SSe<sub>3</sub>SnTi in Cm, 2D sheet, 1-layer by LDA => cleavage energy 0.27 J/m²
Ti2N2FBr in Pmm2, sheet, 2 layers by LDA+U => cleavage energy 0.27 J/m²